Computed values

DFT-LDA gives Sn₄SiGe₃ [No. 25] a volume of 28 Å³/atom.
HSE06 hybrid DFT gives nickel digermanide (NiGe₂) [No. 58] a bulk modulus of 122 GPa.